DFT results

formula; space group; theory; formation energy per atom [eV/atom]
K₂TaO₃(OH); No. 8; r²SCAN; -2.4